DFT results

compound, space group, system, functional, electronic density of states near the Fermi level (within about 0.2 eV) [states/eV per atom]
monoclinic Ge₅C₃, "Cm, #8", "biaxial ε∥ = +1.5%, (001) plane", DFT (LDA), 0.118
tetragonal WSi₂, -, -, optB88-vdW, 0.085